First-principles data

Formula & Method & Remark & Cahill-Pohl lower limit to the thermal conductivity at 300 K [W/m·K] & Glass-limit thermal conductivity from Cahill's formula for T ≫ Θ$_{D}$ [W/m·K] & Longitudinal sound velocity v$_{l}$ [km/s] & Transverse speed of sound [km/s] \\
\hline
amorphous As17Se83 & r2SCAN+rVV10 & a learned potential made the glass; its conductivities tend to be high & 0.23 & 0.24 & 2.02 & 1.06 \\
amorphous Ge$_{0.25}$As$_{0.4}$Se$_{0.35}$ & r2SCAN+rVV10 & a learned potential made the glass; its conductivities tend to be high & 0.34 & 0.34 & 2.67 & 1.46 \\
amorphous C91H9 at 2.639 g/cm³ & r2SCAN+rVV10 & a learned potential made the glass & 1.9 & 4.6 & 13.6 & 8.09 \\
amorphous Y63Sc21Zr9Hf7 oxynitride with 25% N & r2SCAN+rVV10 & a learned potential made the glass & 0.94 & 1.1 & 5.57 & 2.89 \\